Compound	Symmetry	Method	Remark	Result
Ni2Cu2Sn3	Amm2, orthorhombic	HSE06	-	lowest zone-center optical phonon frequency (negative if imaginary) 57.50 cm⁻¹
LaCo2Zn2	I4/mmm, tetragonal	MACE-MPA-0 (machine-learned potential)	-	incompressibility 86 GPa
Sn3GeSe8	P-3m1, trigonal	rev-vdW-DF2	doubtful: the gap is so narrow that the bands may be crossed or inverted	calculated minimum direct band gap 0.310 eV
neptunium(III) iodide (NpI3)	P6_3/m, hexagonal	r²SCAN	-	maximum spin magnetic moment on a single atom 3.915 μ_B